When As migration by the interstitial mechanism in 4H-SiC [P63mc] (path: the lowest for long-range travel within one plane, charge +3) is calculated with HSE06 hybrid DFT (remark: not checked against measurements), the minimum eigenvalue of ΔPij = Pij(saddle) − ⟨Pij(ground state)⟩, averaged over orientations, P being the elastic dipole tensor (positive for expansion) is -23.3 eV, the second-largest eigenvalue of the migration dipole tensor P_sad − ⟨Pgs⟩, ground state averaged over its orientations, positive sign for dilation is -16.8 eV and the largest principal value of the saddle-point elastic dipole tensor relative to the orientationally averaged ground-state dipole tensor (positive for lattice expansion) is -7.1 eV.
When the intermediate in the aqueous oxidation of the Ge-Ge bond of Ge(OH)3-GeH3 (a cluster model of germanium) by H2O2 (3 further explicit waters, etchant at 1 mol/L, multistep oxidation; at this point: adduct) is calculated with ωB97M-V/SMD//B3LYP-D4, the Ge-Ge Wiberg bond order (bond to the leaving group) is 0.89, the intrinsic atomic orbital (IAO) charge on the Ge center is 1.33 e and the IAO partial charge of the leaving germanium atom is 0.24 e.
We ran r2SCAN meta-GGA on an In atom (bonded to 6 O; 2.77 Å from the defect) at interstitial H (charge -1; as a hydroxyl; nearest metals Zn at 2.3 Å, In at 2.6 Å, In at 2.8 Å, Zn at 2.9 Å and In at 2.9 Å) in amorphous In-Ga-Zn oxide (In:Ga:Zn = 5:1:6) (remark: not checked against measurements; a learned potential made the glass; it may ionize in a larger cell; metals trap two of the electrons, and in HSE06 such forms are almost never as stable as charge +1; without the cell's charged background, about 0.2 eV higher per unit of positive charge; with the core hole its sign may differ) and found that its initial-state contribution to the In 1s binding energy shift from the average over In atoms in the defect-free film is 0.23 eV and its ΔEB(In 1s, initial state) with respect to the same site in the defect-free cell is 0.06 eV.
When the Oᵢ defect in bixbyite diindium trioxide [Ia3̄] (charge +1, spin 1/2, about C1 symmetry, nucleus: In with 6 O at 2.08 to 2.26 Å, 2.18 Å from the atom with the most spin) is calculated with DD-PBE0 on HSE06 geometries, the quadrupolar coupling constant CQ of ¹¹⁵In is 221 MHz and the spin-up minus spin-down electron count in the atom's Voronoi cell is -0.002 electrons.
When SrCu₂Ga [R3̄m] (single-crystalline, (0001) top surface, in-plane current with I ⟂ [112̄0], specularity parameter p = 0 at all surfaces) is calculated with r2SCAN + a Boltzmann size-effect model (remark: not checked against measurements; its bulk resistivity comes from a calculation that missed its lab check), the resistivity at 295 K for a film thickness of 5 nm is 12.2 uOhm cm, the resistivity at 295 K for a film thickness of 10 nm is 11.1 uOhm cm and the resistivity at 295 K for a film thickness of 20 nm is 10.6 uOhm cm.
When Al(CH₃)₂Br adsorbed on the Al/Sc termination of Al₃Sc(111) is calculated with r2SCAN+rVV10//rev-vdW-DF2 (remark: the same calculation in rev-vdW-DF2 missed its lab check; some starts fell apart, so it may be short-lived), the chemisorption or physisorption energy (negative if bound) is -1.53 eV and the formation energy (reference phases: Al(s), HBr(g), CH₄(g), H₂(g)) is -1.31 eV.
We ran r2SCAN meta-GGA on one N atom replacing one O atom in amorphous In-Ga-Zn oxide (In:Ga:Zn atomic ratio 1:1:2) (charge 0, with N bonded to Ga at 1.87 Å, Zn at 1.92 Å, Zn at 1.94 Å, Zn at 2.04 Å) (remark: a learned potential made the glass) and found that its Bader charge on that N atom is -1.28 e.
When an isolated Ar⁰–W⁰ atom pair (lowest-lying state found, central collision (b = 0), energy in the centre-of-mass frame) is calculated with scalar-relativistic PBE0 (remark: not checked against measurements; lacks spin-orbit coupling, which matters here), the internuclear separation at closest approach for E = 1 eV is 2.338 Å, the internuclear separation at closest approach for E = 3 eV is 1.984 Å, the internuclear separation at closest approach for E = 10 eV is 1.658 Å, the internuclear separation at closest approach for E = 30 eV is 1.383 Å and the internuclear separation at closest approach for E = 100 eV is 1.083 Å.